According to r²SCAN+rVV10, the reaction Ta-O + H2O → Ta-OH + H-O of one molecule with one Ta-O bond in Ta2O5 with an amorphous structure (at a single typical bond 1.81 Å long, where the attacked tantalum has 5 Ta–O bonds and the leaving oxygen has 2 O–Ta bonds 141° apart, ahead of the molecule's arrival) (remark: a learned potential made the glass) has a Bader charge on the attacked Ta atom of 2.90 e and a Bader charge on the leaving O atom of -1.14 e.
According to r²SCAN+rVV10, the reaction Ta-N + H2O → Ta-OH + H-N of one molecule with one Ta-N bond in Ta3N5 with an amorphous structure (at one 2.09 Å bond picked as typical, with the attacked Ta bonded to 5 N, and the leaving N to 4 Ta at angles of 97°, 99° and 148° to the bond, in the product) (remark: a learned potential made the glass; other bonds change too; the attacked bond doesn't fully break) has a Bader charge on the attacked Ta atom of 2.61 e, a Bader charge on the leaving N atom of -1.63 e, a Bader charge of the oxygen from the molecule of -1.31 e and a QTAIM charge of the transferred H atom of 0.48 e.